According to r2SCAN+rVV10, the reaction O-H* + SiHCl3 → O-SiCl3* + H2 (first ligand exchange) on α-cristobalite SiO₂(101) surface with 4.9 single silanol groups/nm² (in-plane supercell area of 1.63 nm²) has a product bond length r(Si–O) for the newly formed bond of 1.59 angstrom.